PtZnAg₂O₄ (P2/m, monoclinic) | HSE06 hybrid DFT | calculated direct gap Eg^dir 2.23 eV | calculated Eg^SOC 1.46 eV | volumetric mass density 8.62 g/cm³ | energy relative to competing phases -31 meV atom⁻¹
CdAg₂SiTe₄ (I-4, tetragonal) | HSE06+D3 | calculated direct gap Eg^dir 1.64 eV | calculated Eg^SOC 1.40 eV | volumetric mass density 6.00 g/cm³ | energy relative to competing phases 11 meV atom⁻¹
AlLuO₃ (Ia-3, cubic) | HSE06 hybrid DFT | calculated direct gap Eg^dir 6.41 eV
SnPd₃O₈ (P2/m, monoclinic) | HSE06 hybrid DFT | calculated direct gap Eg^dir 2.87 eV